DFT results

PBE+D3(BJ) run on Mo4Se5Te3 (space group No. 6) finished: mean atomic volume = 21.5 Å^3/atom
PBE run on RuCuAl4 (space group P4/mmm), +1.5% biaxial strain in the (110) plane finished: mean atomic volume = 17.4 Å^3/atom